DFT results

formula & symmetry & case & functional & remark & result \\
\hline
amorphous HfO2 with 6.7 F per nm² & - & etch step *HfF4 + HF(g) → *HfF4-F + H (on 1 O) (HF splitting its H-F bond), at a site where one Hf atom starts bonded to O at 1.96, O at 2.03, O at 2.03, F at 2.16, F at 2.18, F at 2.25, F at 2.43 Å, 1.19 nm² cell & rev-vdW-DF2//r2SCAN+rVV10 & not checked against measurements; one patch of a glass that a learned potential made; one site of one small amorphous model; the surface is metastable, as it has a lower form & pre-reaction adsorption energy, negative for a bound state -0.98 eV \\
SiH overlayer on Mo(321) & - & 1.11 nm² cell & optB88-vdW//rev-vdW-DF2 & - & E_form per adsorbate (mean, 0.9 nm⁻², reference states SiH₄(g), H₂(g)) -1.69 eV; E_form per adsorbate (mean, 3.6 nm⁻², reference states SiH₄(g), H₂(g)) -1.63 eV; E_form per adsorbate (mean, 5.4 nm⁻², reference states SiH₄(g), H₂(g)) -1.53 eV; E_form per adsorbate (mean, 7.2 nm⁻², reference states SiH₄(g), H₂(g)) -1.44 eV; E_form per adsorbate (mean, 9.0 nm⁻², reference states SiH₄(g), H₂(g)) -1.36 eV; E_form per adsorbate (mean, 10.8 nm⁻², reference states SiH₄(g), H₂(g)) -1.32 eV \\
4H-SiC & - & calcium incorporated on the silicon sublattice, 4H polytype, quasi-cubic (k) Si site, charge +1, 3 unpaired electrons, no free-carrier scattering, 1e20 defects/cm³ & r2SCAN + T-matrix and Boltzmann transport & this method missed its lab check on dopants that give free carriers; the defect's scattering is probably a little low; leaves out scattering by the defect's spin or reorientation & mean inverse phonon lifetime at 2 THz from defect-induced force-constant changes alone 1.3 ns⁻¹; mean inverse phonon lifetime at 3 THz from defect-induced force-constant changes alone 11 ns⁻¹; mean inverse phonon lifetime at 4 THz from defect-induced force-constant changes alone 130 ns⁻¹; mean inverse phonon lifetime at 6 THz from defect-induced force-constant changes alone 170 ns⁻¹; mean inverse phonon lifetime at 8 THz from defect-induced force-constant changes alone 100 ns⁻¹; mean inverse phonon lifetime at 12 THz from defect-induced force-constant changes alone 97 ns⁻¹ \\
β-Si3N4 & P63/m & Ti on Si's site next to a vacancy of N, charge -3, spin 1, on the N site with 3 Si at a mean 1.74 Å, about Cs symmetry & DD-PBE0 on HSE06 geometries & the ground state is unsure & N↑ − N↓ summed over all N atoms 0.32 electrons; N↑ − N↓ summed over all Si atoms 0.39 electrons; N↑ − N↓ summed over all Ti atoms 1.29 electrons \\
beta-MoSi₂ & #180 & interstitial iron atom & r2SCAN with HSE06 band edges & an unsure finite-size correction; a lower state may be missing; less sure for a partly filled d or f shell; this method missed its lab check & (-1/-2) double acceptor level above the valence band 0.10 eV; (-1/-2) double acceptor level below the conduction band 0.43 eV \\
gas-phase reaction Si(CH3)3(OCH3) + SiF(OSiH3)3 → SiF(CH3)3 + Si(OCH3)(OSiH3)3 & - & second reactant: a molecular model of a fluoride; surface modeled: silica & PW6B95-D3(BJ)//ωB97X-D3(BJ) & not checked against measurements & ΔH‡(298 K) relative to separated reactants on the singlet surface 82.2 kJ/mol \\
amorphous Ta₂O₅ with 4.7 OH per 100 Å² of surface & - & MoO2Cl2 adsorbed on a full inhibitor layer of acetic acid (bound by AcOH + OH* → C2H3O2* + H2O; 3.9 per nm²), less one molecule per cell,, 1.27 nm² cell & optB88-vdW//r2SCAN+rVV10 & not checked against measurements; one patch of a glass that a learned potential made; the slab has a lower form & ΔE_ads for the molecularly adsorbed state (negative = stable) -1.76 eV \\
isolated Cd⁰–Bi⁰ atom pair & - & lowest electronic state found & scalar-relativistic r2SCAN & - & splitting between the two lowest-energy electron configurations found (R = 1.2 Å) 0.94 eV; splitting between the two lowest-energy electron configurations found (R = 1.3 Å) 0.08 eV; splitting between the two lowest-energy electron configurations found (R = 1.4 Å) 0.74 eV; splitting between the two lowest-energy electron configurations found (R = 2 Å) 0.94 eV; splitting between the two lowest-energy electron configurations found (R = 2.2 Å) 0.45 eV; splitting between the two lowest-energy electron configurations found (R = 2.4 Å) 0.05 eV \\